{"formula": "GaAlB2N4", "sg": "P1", "case": "ordered P1 structure with 58% unlike-atom pairs", "xc": "PW91", "ΔEf [eV/atom]": -1.02}